DFT results

With r2SCAN+U, we obtain for Cu5FeGa4Rh2O13 (P-6m2) a theoretical least direct gap of 0.83 eV.

Calculations on AlVSeS3 (P21/m) with r2SCAN+rVV10 yield an energy of formation of -0.9 eV/atom.

With G₀W₀@r2SCAN, we obtain for Sr3Al3N5 (P-1) a least direct gap by G0W0 from r2SCAN of 3.97 eV and an excess of the least direct gap over the band gap by G0W0 from r2SCAN of 0.19 eV.

Calculations on Sc8Ni5Ga3 (Pm-3m) with DFT-PBEsol yield a bulk modulus of 107 GPa.